[HISS] interstitial H atom near the interface of a GeO2 layer on Ge(001), 2.4 Å from interface 1 in a-GeO2, bonded to 1 O for q = +1 and to 1 O for q = -1 (remark: one site in one model; the H stays a proton, with its electrons on the stack's own atoms; its depth differs with its charge; the same calculation in HSE06 missed its lab check): defect level (+1/0) above E_V of germanium = 0.01 eV